First-principles data

regular Si-Si bond with added H and F near the interface of SiO2 on Si(001) (model 2), 1.9 Å into the Si from interface 1 by HISS (remark: one site in one model; not checked against measurements) -> passivation energy relative to molecular H<sub>2</sub> and F<sub>2</sub>, E<sub>F</sub> at Si mid-gap, negative when exothermic -4.37 eV, passivation reaction energy (negative if exothermic) from HF (Fermi level at mid-gap of Si) -1.33 eV